DFT results

According to SevenNet-l3i5 (machine-learned potential), ordered CaZr0.5Ti0.5O3 (Pmm2, no. 25) (remark: doubtful: it relaxed to a cell whose proportions differ from the given one's by over 8%) has a formation enthalpy of -3.11 eV per atom. At the MACE-MPA-0 (machine-learned potential) level, Ru4CuAl5 (P-6m2) shows a formation enthalpy of -0.41 eV per atom. According to DFT-LDA, ordered W0.5Mo0.5 (R-3m, no. 166) has a formation enthalpy of 0.40 eV per atom. According to PET-OMat-S (machine-learned potential), Ag9In2Sn (P-3m1, no. 164) has a formation enthalpy of -0.03 eV per atom. According to PET-OMat-S (machine-learned potential), orthorhombic magnesium germanium nitride has a formation enthalpy of -0.63 eV per atom. According to DFT-LDA, Mn2Fe5NiB4 (Pm) has a formation enthalpy of -0.40 eV per atom. At the AM05 level, Mg2ZrSnO6 (P4/mmm, no. 123) shows a formation enthalpy of -2.03 eV per atom. At the PBE+U level, LiCoF4 (P2_1/c, no. 14) shows a formation enthalpy of -2.57 eV per atom. According to DFT (PBEsol), Ge2ZrNbO6 (Pmm2) has a formation enthalpy of -2.12 eV per atom. At the r2SCAN meta-GGA level, Sc4Y2O9 (R3, no. 146) (remark: doubtful: it includes the strain energy of another functional's geometry) shows a formation enthalpy of -3.76 eV per atom. At the PW91 level, Ag4Bi (Ccce, no. 68) (remark: doubtful: it includes the strain energy of another functional's geometry) shows a formation enthalpy of 0.12 eV per atom. At the DFT (PBE) level, LiAg3Al4O8 (C2, no. 5) (remark: doubtful: it includes the strain energy of another functional's geometry) shows a formation enthalpy of -2.01 eV per atom. At the DFT-LDA level, YScN2 (C2/m, no. 12) shows a formation enthalpy of -2.14 eV per atom. According to MACE-MPA-0 (machine-learned potential), CaCdPb (P-62m) has a formation enthalpy of -0.39 eV per atom. According to DFT (PBEsol), AuGaBi2 (P4/mmm, no. 123) has a formation enthalpy of 0.08 eV per atom. According to PBE+D3(BJ), ordered InSb0.5As0.5 (P4mm, no. 99) has a formation enthalpy of 0.02 eV per atom.